[r2SCAN-L] LaYAsSb [R3m] (remark: doubtful: it includes the strain energy of another functional's geometry): formation energy = -1.55 eV/atom
[DFT-PBEsol] YCuS2 [P3m1]: formation energy = -1.44 eV/atom
[DFT-HSE06] Au2Ag [I4/mmm] (remark: doubtful: it includes the strain energy of another functional's geometry): formation energy = -0.05 eV/atom
[WC] Ti3Pd4In2 [P-3m1] (remark: doubtful: it includes the strain energy of another functional's geometry): formation energy = -0.52 eV/atom
[rVV10] Sn4GeSSe9 [Cm]: formation energy = -0.27 eV/atom
[DFT-HSE06] SrAg2GaGe [I4mm] (remark: doubtful: it includes the strain energy of another functional's geometry): formation energy = -0.32 eV/atom
[DFT-r2SCAN] Ba2SrMg [P4/mmm]: formation energy = -0.03 eV/atom
[r2SCAN-L] FeRuAl6 [Pmn21] (remark: doubtful: it includes the strain energy of another functional's geometry): formation energy = -0.39 eV/atom
[DFT-PBEsol] ZrTiB [Cm]: formation energy = -0.47 eV/atom
[DFT-HSE06] Pb4O2SBr2 [C2/m]: formation energy = -1.00 eV/atom
[DFT-r2SCAN] Sr3AsSb [Pmmn]: formation energy = -1.30 eV/atom
[r2SCAN+D3(BJ)] Ca3VN3 [Cmcm]: formation energy = -1.32 eV/atom
[r2SCAN+rVV10] MnPtSeS3 [Pm] (remark: not the ground state): formation energy = -0.62 eV/atom
[PET-OMAD-S (machine-learned potential)] MgZn3W4N8 [C2/m]: formation energy = -0.60 eV/atom
[optB88-vdW] Zr3HfTi2Pd6 [Cmmm]: formation energy = -0.61 eV/atom
[DFT-r2SCAN] Ag4Al3InSe8 [C2]: formation energy = -0.69 eV/atom
[DFT-r2SCAN] Y2FeGa6 [Fm-3m]: formation energy = -0.54 eV/atom
[r2SCAN+rVV10+SOC] Zr4AuAg [P4/mmm] (remark: doubtful: it includes the strain energy of another functional's geometry): formation energy = -0.29 eV/atom
[DFT-HSE06] tetragonal Mg2TiO4 (remark: doubtful: it includes the strain energy of another functional's geometry): formation energy = -3.06 eV/atom; vs experiment: Mg2TiO4 (Fd-3m): formation enthalpy -2163.3 kJ/mol, or -3.203 eV/atom (298 K)
[PET-MAD-S 1.6 (machine-learned potential)] Ti2Pt [I4/mmm]: formation energy = -0.76 eV/atom
[TM] ordered Rb2Al1.5In1.5 [Imm2] (remark: doubtful: it includes the strain energy of another functional's geometry): formation energy = 0.04 eV/atom
[MACE-MPA-0 (machine-learned potential)] Ni6In2N [Fm-3m]: formation energy = -0.11 eV/atom
[mBEEF] CaY3In8 [R3m] (remark: doubtful: it includes the strain energy of another functional's geometry): formation energy = -0.49 eV/atom
[DFT-PBEsol] SrRuPF [P4/nmm]: formation energy = -2.09 eV/atom